Computed values

Crystal  System  Theory  Remark  Infrared intensity I_⊥ (per cell, field perpendicular to the surface plane) [km/mol]
OH-terminated α-cristobalite SiO2(101) with 4.9 single Si-OH groups per nm²  band of the symmetric Al-C stretch of CH3 bonded to Al (mixed with the rock of CH3 bonded to Al; the higher in wavenumber of 2 such; one mode per cell) at the reacting site after the step O-SiMe3* + Al2Me6 → O-Al2Me5* + SiMe4 (earlier: SiMe3(NMe2) binds at O-H and loses NMe2 as HNMe2), cell area 1.6 nm²  rev-vdW-DF2  not checked against measurements; the product may have lower forms  2.2
dimerized Si(100) slab (2×1 reconstruction, one terminal H per dimer atom)  band of the symmetric Si-O stretch of O bonded to C and Si (mixed with the skeletal bend at CH bonded to two C; the lower in wavenumber of 2 such; one mode per cell) at the reacting site after the step Si-H* + SiPh(OMe)3 → Si-SiPh(OMe)2* + MeOH, cell area 1.2 nm²  r2SCAN+rVV10  not checked against measurements; the product may have lower forms  11
β-Si3N4(0001) surface terminated with 6.0 NH2 and 6.0 NH per nm²  band of the N-H stretch of weakly hydrogen-bonded NH bonded to Hf and Si (one mode per cell) at the reacting site before the step N-Hf(NH2)(NEtMe)2* + NH3 → N-Hf(NH2)2(NEtMe)* + HNEtMe (earlier: Hf(NEtMe)4 binds at N-H and loses NEtMe as HNEtMe, then NH3 replaces the grafted group's NEtMe with NH2, releasing HNEtMe), cell area 1.5 nm²  r2SCAN+rVV10  not checked against measurements  2.8